DFT results

r2SCAN predicts that Ti solute atom at the Σ9 (114) symmetric tilt grain boundary about the [1-10] axis in body-centred cubic W (solute on the W site 3.6 Å away from the interface plane, boundary area of 0.85 nm² per solute atom) (remark: this method missed its lab check) has a segregation energy from a substitutional site in bulk W (negative if bound) of 0.25 eV.